1. ScRhTe in No. 216: vdW-DF3-opt1 volume 20 Å³ per atom
2. Rb2TeO2F4 in No. 87: CAM-B3LYP computed min. direct gap 8.516 eV
3. BaSO3 in P21/m: DFT (PBEsol) (remark: without LO-TO splitting) top zone-centre optical mode 929 cm⁻¹
4. VNi2 in No. 63: DFT (r2SCAN) polycrystalline longitudinal sound velocity 6.431 km/s, v_t (polycrystal) 3.221 km/s, Debye temperature (elastic) 480.6 K